Calculated properties

According to r2SCAN meta-GGA, a Ga atom (with a share of the trapped electrons; neighbours O at 1.85, 1.90 and 1.94 Å; nearest metal Ga at 2.41 Å; 1.57 Å from the defect) at an O vacancy (charge 0; the missing O was bonded to 2 Ga and 1 Zn; nearest metals Ga at 1.4 Å, Ga at 1.6 Å, Zn at 2.3 Å, Ga at 2.8 Å and Ga at 3.2 Å) in amorphous Ga-Zn-O with Ga:Zn = 5:1 (remark: such values missed their lab check; a learned potential made the glass) has a ⁷¹Ga quadrupolar coupling constant C_Q of -22.3 MHz and an EFG tensor asymmetry of 0.49. According to r2SCAN with semicore states, an In atom (bonded to 6 O at 2.12 to 2.25 Å) in amorphous In-Zn-O with In:Zn = 5:1 (quenched sample no. 4, free of defects) (remark: such values missed their lab check, which had only other elements; a learned potential made the glass) has an indium-115 quadrupolar coupling C_Q of 172 MHz.